Computed values

PET-OMat-S (machine-learned potential) gives HfTiZr<sub>2</sub>O<sub>8</sub> [I-42m, no. 121] (+0.75% uniaxial strain along [001]) an atomic volume of 11.3 Å^3/atom.

rVV10 predicts that SnZnTe<sub>2</sub> [P-6m2, no. 187] (remark: doubtful: the gap is so narrow that the bands may be inverted) has a directionally averaged hole effective mass (harmonic mean) of 0.467 m₀.

vdW-DF-C09 predicts that calcite-type AlBO3 [R-3c] (-3% biaxial strain in the (0001) plane) has a strain energy per atom of 27.68 meV atom⁻¹ and an average in-plane stress (tensile positive) of -19.34 GPa.

MACE-MPA-0 (machine-learned potential) predicts that RuFeSi<sub>4</sub> [R-3m, no. 166] has a lowest zone-center optical phonon frequency (negative if imaginary) of 99.12 cm-1.